{"compound": "fluorite-type titanium hydride", "method": "r²SCAN", "absorption of a small sphere in water (400 to 700 nm) [μm²/μm³]": 19, "absorption of a small sphere in water (700 to 1350 nm) [μm²/μm³]": 5.2}
{"compound": "Na2LiSrBr5", "space_group": "Cmc2_1, No. 36", "method": "HSE06", "computed least direct gap [eV]": 5.07, "computed band gap with spin-orbit coupling [eV]": 4.95, "computed least direct gap with spin-orbit coupling [eV]": 4.95}